[r2SCAN meta-GGA] ZrB2 (space group P6/mmm), H bound to the Zr vacancy, H in 1-fold B coordination: lowest of the three local vibrational mode energies of H (host atoms fixed) = 126 meV, second-lowest of the three local vibrational mode energies of H (host atoms fixed) = 136 meV, highest vibrational mode energy ħω of H (host atoms fixed) = 197 meV
[optB88-vdW//rev-vdW-DF2] CH2 adsorbed on W(110) (remark: the same calculation in rev-vdW-DF2 missed its lab check): formation energy ΔEf with respect to gaseous CH4 and H2 = 0.13 eV
[r2SCAN+rVV10//rev-vdW-DF2] Ru(CH3C(CH2)C(CH2)CH2)/Ru(10-15) (remark: the same calculation in rev-vdW-DF2 missed its lab check): E_form (ref. Ru(s), CH4(g), H2(g)) = 3.60 eV
[RPBE//rev-vdW-DF2] AlH(CH3)2F* → Al(CH3)2F* + H* on the Al-terminated Al3Ti(110) surface (remark: this method puts whole depositions too far uphill): surface reaction energy ΔE, each adsorbate in its own cell = 0.25 eV
[HSE06 on r2SCAN geometries] 1.85 at.% Bi-substituted Si (Fd-3m, impurity density 9.2×10²⁰ cm⁻³), neutral dopants in a periodic supercell, undoped r2SCAN lattice parameters, without SOC (remark: not checked against measurements): EF relative to the CB edge (undoped host, equal number of excess electrons, jellium countercharge) = 0.269 eV
[r2SCAN meta-GGA] InGaZnO4 (amorphous, quench rate = 3 K/ps), O atom (bonded to 1 In, 1 Ga and 1 Zn; to 1 In, 1 Ga and 2 Zn without the defect; 3.59 Å from the defect) at interstitial H (charge -1; as a hydroxyl; nearest metals Ga at 2.4 Å, Zn at 2.6 Å, Ga at 2.6 Å, In at 2.7 Å and In at 2.9 Å) (remark: such values missed their lab check; a learned potential made the glass; metals trap two of the electrons, and in HSE06 such forms are almost never as stable as charge +1; includes a lasting rearrangement of the glass): ¹⁷O C_Q = 4.09 MHz, quadrupolar asymmetry = 0.81
[a collision-limit estimate on CCSD(T)//PBE0-D3(BJ)] gas-phase reaction NBr3 → NBr2 + Br (remark: not checked against measurements): log10 of the upper limit to the high-pressure-limit rate constant (s⁻¹) at 200 °C = 4.0, log10 of the upper limit to the high-pressure-limit rate constant (s⁻¹) at 300 °C = 6.3, log10 of the upper limit to the high-pressure-limit rate constant (s⁻¹) at 400 °C = 7.8
[PBEsol (partly with r2SCAN force constants) + T-matrix] 3C-SiC, yttrium atom occupying a silicon lattice site (Y_Si), in the q = -1 charge state (remark: not checked against measurements; the defect's scattering is probably a little low; a weak resonance can come from the cell's size; from a small supercell, whose images affect the defect strongly): ν_res for phonon scattering = 4.0 THz
[transition-state theory on RPBE with r2SCAN+rVV10's prefactor] one Ir adatom on Ir(111) with substitutional Mg at x = 0.25 in the first atomic layer (remark: not checked against measurements; the added element's arrangement is assumed; the prefactor is assumed, and may be tenfold off): rate per path of the adatom exchange mechanism with a surface-layer atom at 25 °C = 0.00017 s⁻¹, rate per path of the adatom exchange mechanism with a surface-layer atom at 100 °C = 0.30 s⁻¹, rate per path of the adatom exchange mechanism with a surface-layer atom at 250 °C = 1500 s⁻¹, rate per path of the adatom exchange mechanism with a surface-layer atom at 400 °C = 170000 s⁻¹
[B3LYP-D4/C-PCM with no outer waters] aqueous [Ru(C8H5O4)(OH)(H2O)4]⁺, octahedral, doublet, ligand bound by 1 carboxyl O, protonated at carboxyl O; ligand, in any protonation state: phthalate: distance from the Ru center to the coordinated carboxyl oxygen = 2.026 Å, r(Ru-OH) = 1.924 Å, shortest bond distance between ruthenium and an aqua ligand = 2.097 Å, largest Ru–Ow bond distance = 2.136 Å
[r2SCAN meta-GGA] a-In-Ga-O (cation ratio In:Ga = 1:1), O atom (neighbours In at 2.08 Å (which has 5 O), In at 2.09 Å (5 O), In at 2.14 Å (6 O); 2.43 Å from the defect) at an O vacancy holding one H (charge +1; as H on metal; the missing O was bonded to 3 In and 1 Ga; nearest metals Ga at 1.9 Å, In at 2.2 Å, In at 2.5 Å, In at 2.8 Å and In at 3.2 Å) (remark: such values missed their lab check; a learned potential made the glass): ¹⁷O C_Q = 4.92 MHz, quadrupolar asymmetry = 0.55
[LAK on r2SCAN geometries] amorphous indium gallium zinc oxide with an atomic ratio of In:Ga:Zn = 1:1:2, O atom (bonded to 2 In and 2 Zn; 2.30 Å from the defect) at an O vacancy (charge +2; the missing O was bonded to 1 In and 3 Zn; nearest metals Zn at 2.0 Å, Zn at 2.0 Å, Zn at 2.3 Å, In at 2.4 Å and In at 3.3 Å) (remark: such values missed their lab check; a learned potential made the glass; includes a lasting rearrangement of the glass): ¹⁷O C_Q = -2.07 MHz
[HSE06 on r2SCAN geometries] amorphous indium gallium zinc oxide with an atomic ratio of In:Ga:Zn = 1:3:2, In atom (neighbours O at 2.08, 2.09, 2.10, 2.18 and 2.31 Å; nearest metal Ga at 3.04 Å; 2.56 Å from the defect) at an O vacancy (charge +1; the missing O was bonded to 1 In, 1 Ga and 1 Zn; nearest metals Zn at 1.7 Å, Ga at 1.9 Å, In at 2.6 Å, Ga at 3.0 Å and Ga at 3.0 Å) (remark: not checked against measurements; a learned potential made the glass; this method's Ga and In couplings were 30 to 70% too small in two measured radicals; the isotropic part lacks core polarization; this form is never the stable one in HSE06): ¹¹⁵In isotropic hyperfine coupling constant = 54.1 MHz, ¹¹⁵In hyperfine coupling tensor principal component (smallest in magnitude) = 52.5 MHz, intermediate-magnitude principal value of the ¹¹⁵In hyperfine tensor = 53.0 MHz, principal hyperfine parameter Aii of ¹¹⁵In (largest in magnitude) = 56.9 MHz
[rev-vdW-DF2] single Al adatom on θ-TaN(0001), with a full layer of NH in the places of the next N (remark: an idealized termination): minimum adatom–N distance in the ground-state adsorption geometry = 1.91 Å, vertical adatom height in the most favourable adsorption site, referenced to the clean surface's outermost atom = 0.13 Å, q_Bader at the most stable adsorption site = 1.58 e, abs(ms) of the adatom from Hirshfeld partitioning, lowest-energy adsorption site = 0.50 μB
[r2SCAN meta-GGA] one Cl atom replacing one O atom in amorphous In-Ga-Zn oxide (In:Ga:Zn atomic ratio 4:2:3), relative to half a molecule each of Cl2 and O2, electron chemical potential at the CBM, O site originally bonded to In at 2.07, 2.10 and 2.17 Å (remark: a learned potential made the glass; not checked against measurements; one site in one model): formation energy of the defect in the +1 charge state = 0.89 eV
[r2SCAN+rVV10] free-standing HfO2 slab (parent phase: polar orthorhombic Pca21, orientation: (100), cation layers: 2), polar axis ∥ c, double-sided H2O adsorption at 2 per 25 Å² per face (remark: not checked against measurements): mean cation–O bond length for 2-coordinate O at the surface = 2.01 Å, average Bader charge on surface O atoms bonded to 2 cations = -1.26 e, mean cation–O bond length for 3-coordinate O at the surface = 2.13 Å, average Bader charge on surface O atoms bonded to 3 cations = -1.34 e, mean cation–O bond length for 4-coordinate O at the surface = 2.17 Å, average Bader charge on surface O atoms bonded to 4 cations = -1.32 e